ωB97M-V//r²SCAN+rVV10 with a CCSD(T) cluster correction gives the etch step (*O)2SiF2 + CF2(g) → (*O)SiF2-CF2-*O (CF2 inserting into the Si-O back bond; once the site has reacted with 1 HF) on hydroxylated low-cristobalite SiO2(101) with 4.9 non-geminal silanols per nm² (simulation cell with a 1.63 nm² cross-section parallel to the surface) (remark: r2SCAN+rVV10 missed its lab check on barriers) an activation energy from the adsorbed state of 0.91 eV, a saddle-point energy relative to the separated reactants of 0.57 eV and a reverse barrier of 1.27 eV.
ωB97M-V//r²SCAN+rVV10 gives the reaction Si-H* + SiH2I2 → Si-SiH2I* + HI on Si(100)-2×1:H, with a single H on every dimer atom (cell footprint 1.18 nm²) (remark: r2SCAN+rVV10 missed its lab check on barriers; other bonds change too; the saddle may be that of another motion) an activation barrier from the adsorbed state of 1.69 eV, a ΔE‡ relative to the separated reactants of 1.18 eV and a greatest barrier out of a local minimum on the reaction path of 1.84 eV.